Calculated properties

O* on clean TaC(100), adsorbate surface density 0.78 × 10¹⁸ m⁻² | rev-vdW-DF2 (remark: the same calculation in r2SCAN+rVV10 missed its lab check; a bond of the surface opens) | adsorption energy (negative if bound) -6.27 eV | adsorption energy (against half a free O2 molecule) -3.19 eV
the gas-phase dissociative electron attachment e⁻ + PO2I → POI + O⁻ | PBE0-D3(BJ)//ωB97X-D3(BJ) (remark: not checked against measurements) | thermochemical threshold energy at 0 K 3.59 eV
gas-phase dissociative electron attachment e⁻ + Ta(NtBu)Br3 → Ta(NtBu)Br2⁻ + Br | ωB97M-V//ωB97X-D3(BJ) (remark: not checked against measurements; a ground state's spin is unsure; spin-contaminated) | thermochemical threshold energy at 0 K 2.57 eV
InGaZnO4 (amorphous, quench rate = 270 K/ps), O atom (bonded to 1 In and 3 Zn; 3.04 Å from the defect) at an O vacancy (charge 0; the missing O was bonded to 1 In, 2 Ga and 1 Zn; nearest metals In at 1.2 Å, Ga at 1.7 Å, Ga at 2.3 Å, Zn at 2.6 Å and In at 3.6 Å) | r2SCAN (remark: not checked against measurements; a learned potential made the glass; with the core hole its sign may differ) | initial-state O 1s binding-energy shift (relative to its element's mean in the defect-free film) -0.16 eV | initial-state O 1s binding-energy shift (relative to the same atom without the defect) 0.19 eV
reaction of adsorbed hfac with adsorbed CH3CH2OH to give adsorbed Hhfac and adsorbed CH3CH2O on Ru(0001), Hhfac: hexafluoroacetylacetone (enol), hfac: hexafluoroacetylacetonate | r2SCAN+rVV10//rev-vdW-DF2 (remark: the same calculation in rev-vdW-DF2 missed its lab check; a lower minimum lies just before the saddle; no saddle was found on the path) | energy of the proposed path's top above the separately adsorbed reactants 0.09 eV
O_i point defect near the interface of a-SiO2 on a-InGaZnO4, 3.0 Å into the amorphous InGaZnO4 from interface 2, bonded to 1 In + 1 O at charge +1, bonded to 3 In at charge -2, Fermi level at the VBM of amorphous InGaZnO4, against O2 molecules | HSE06 (remark: one site in one model; not converged with the cell's size; its depth differs with its charge; not checked against measurements) | formation energy (charge -2) 5.16 eV
molybdenum (Mo) (space group #229), free-standing wire, 1.26 nm across and running along [100],, 25-atom repeat unit, axial transport at 300 K | r2SCAN (remark: not checked against measurements) | ballistic conductance (Fermi level shifted by -0.2 eV) 22.0 G₀ | ballistic conductance (Fermi level shifted by -0.1 eV) 21.5 G₀ | ballistic conductance (Fermi level shifted by +0.1 eV) 18.8 G₀ | ballistic conductance (Fermi level shifted by +0.2 eV) 15.7 G₀
3C-SiC (space group F-43m), Ru on C's site, in the growth that favours it most, with chemical potentials relative to the elements of -0.84 eV for Ru and -0.11 eV for C | r2SCAN with HSE06 band edges (remark: not converged with the cell's size; an unsure finite-size correction; not checked against measurements) | formation energy with Fermi level at valence band top (charge +3) 4.60 eV
monoclinic hafnium(IV) oxide, pair made of an Y atom occupying a Hf lattice site and a N atom occupying an O lattice site (Y_Hf–N_O), charge +4, at a 3-fold site of O, C1 symmetry, local vibrational mode: the 3rd highest of 3 | HSE06 at r2SCAN's lattice (remark: its lab check passed, but had no case like this) | harmonic wavenumber 935 cm-1
wurtzite-structure ZnO with 33.3% of its cation sites occupied by Mg, (0001)-oriented film at +1% biaxial strain, single Zn32Mg16O48 special quasirandom structure | LDA (remark: not checked against measurements) | static permittivity perpendicular to c (at fixed strain) 7.69 | static permittivity along c (at fixed strain) 8.80
amorphous TiO2 film surface with an areal OH density of 4.1/nm², reaction O-H* + TiCl4 → O-TiCl3* + HCl at a full inhibitor layer of aniline (bound by aniline + OH* → C6H6N* + H2O; 2.7 per nm²), A = 1.46 nm² per cell | optB88-vdW//r2SCAN+rVV10 (remark: not checked against measurements; one patch of a glass that a learned potential made) | transition-state energy (relative to the separated reactants) -1.20 eV | activation barrier (from the adsorbed state) 0.72 eV | shift of the transition-state energy by the inhibitor (inhibited less uninhibited surface, each at its best site) -0.21 eV | reaction energy (from the separated reactants to the adsorbed products) -1.22 eV | reaction energy (from the separated reactants to the separated products) -0.84 eV
the reaction CHOH* → COH* + H* on Si-terminated IrSi(011) (axes b < a < c) | RPBE//rev-vdW-DF2 (remark: not checked against measurements) | reaction energy (each species adsorbed separately) 0.16 eV
reaction Ir(MeCp)(cod)(g) + 9/2 CH3CH(CH3)OH(g) → Ir(s) + 9/2 CH3C(CH3)O(g) + 7 C2H4(g), cod: 1,5-cyclooctadiene | RPBE//rev-vdW-DF2 (remark: this method missed its lab check, putting depositions too far uphill) | electronic reaction energy 2.78 eV | reaction free energy with each gas at 1 bar (200 °C) -3.35 eV | reaction free energy with each gas at 1 bar (300 °C) -4.47 eV | reaction free energy with each gas at 1 bar (400 °C) -5.59 eV
Cu in place of one Rh atom 0.2 Å below the Al/Rh-terminated RhAl(110) surface | rev-vdW-DF2 (remark: this method missed its lab check on pure metals) | substitution energy (Cu taken from solid Cu, Rh returned to solid Rh) 1.08 eV | segregation energy (from the like site 4.3 Å deep, negative if this site is favored) -0.90 eV
Co at the fcc Cu Σ7 (321)[-111] symmetric tilt GB, solute coverage of one atom per 0.96 nm² | r2SCAN (remark: not checked against measurements) | free-surface segregation energy from a substitutional site in bulk Cu (negative if bound) (solute at its most stable site on either fracture surface) -0.02 eV
V_O in amorphous In-Zn-O (In:Zn = 2:1 at. ratio), structure 6, 168 atoms per cell, EF = EC, μ = ½E(O2) | HISS (remark: a learned potential made the glass; not checked against measurements) | formation energy at the most stable site (charge +2) 2.66 eV | formation energy at the most stable site (charge 0) 2.77 eV
amorphous SiO2 film surface with an areal OH density of 4.1/nm², reaction O-[C3H9Si]* + Ru(EtCp)2 → O-Ru(EtCp)* + [C3H9Si]EtCp (Ru(EtCp)2 = bis(ethylcyclopentadienyl)ruthenium) at a full inhibitor layer of (dimethylamino)trimethylsilane (bound by SiMe3(NMe2) + H* → SiC3H9* + C2H7N; 2.8 per nm²), A = 1.45 nm² per cell | rev-vdW-DF2//r2SCAN+rVV10 (remark: not checked against measurements; from a constrained structure, not a true saddle; one patch of a glass that a learned potential made; the slab has a lower form) | transition-state energy (relative to the separated reactants) 4.28 eV | activation barrier (from the adsorbed state) 4.84 eV
clean (100) surface of TiN, reaction MoCp2H2 → C10H11Mo* + H* (by C-H scission, with the H going to the surface's N; MoCp2H2 = bis(cyclopentadienyl)dihydridomolybdenum), A = 1.16 nm² per cell | RPBE//r2SCAN+rVV10 (remark: not checked against measurements) | reaction energy (from the separated reactants to the adsorbed products) 1.56 eV
amorphous Ta2O5 film surface with an areal OH density of 4.7/nm², reaction O-H* + Ru(EtCp)(NC4H4) → O-Ru(NC4H4)* + EtCpH (Ru(EtCp)(NC4H4) = (ethylcyclopentadienyl)(pyrrolyl)ruthenium), cell footprint 1.27 nm², gas pressure set to 10 Pa | transition-state theory on HSE06-D3(BJ)//r2SCAN+rVV10 (remark: r2SCAN+rVV10 missed its lab check on sticking probabilities; one patch of a glass that a learned potential made; the slab has a lower form; with estimated vibrations) | log10 of the rate constant of the reaction from the adsorbed state in s⁻¹ (250 °C) -10.3
a free-standing (-111) film of 5 cation layers cut from monoclinic (P21/c) Hf0.5Zr0.5O2, Hf and Zr in alternate planes, at +3% biaxial strain, bare | r2SCAN+rVV10 (remark: not checked against measurements) | mean cation Bader charge in cation layer 1 (counted from the surface, mean of both faces) 2.64 e | mean cation Bader charge in cation layer 2 (counted from the surface, mean of both faces) 2.67 e | mean cation Bader charge in cation layer 3 (counted from the surface, mean of both faces) 2.67 e
aqueous equilibrium [SnF3]⁻ + F⁻ ⇌ [SnF4]²⁻ | PBE0-D3(BJ)/SMD//B3LYP-D4 with no outer waters (remark: the same calculation in ωB97M-V/SMD missed its lab check; the method's mean absolute error on like measurements is 8.8 log units) | log10 of the binding constant at 25 °C 1.1
intermediate of the gas-phase ligand exchange Mo(CH2CHCH2)Cp(CO)2 + BH3 → MoHCp(CO)2 + BH2CH2CHCH2, singlet, with both the reactant and the product bonds | ωB97X-D3(BJ) | entropy at 298 K and 1 bar relative to the separated reactants -159.7 J/(mol K) | Mo-B distance (additional bond between the two reactants) 2.84 Å | Mo-B Mayer bond order (additional bond between the two reactants) 0.21 | total Hirshfeld charge on the first reactant's atoms 0.30 e
monolayer MoS2 with 2.9 × 10¹⁴ cm⁻² of its sulfur atoms replaced by fluorine, reaction S(surface) + HF(g) + 1/2 H2(g) → F(surface) + H2S(g), surface area of 1.40 nm² per cell | r2SCAN+rVV10 (remark: not checked against measurements) | mean reaction energy (from zero up to this coverage) 1.97 eV | mean reaction energy (from 1.4 per nm² up to this coverage) 1.91 eV
zinc-blende GaSb (space group F-43m), interstitial Ti | DD-RSH-CAM | distance from the Ti atom to its nearest neighbour, Ga (charge +2) 2.78 Å | distance from the Ti atom to its nearest neighbour, Ga (charge +1) 2.72 Å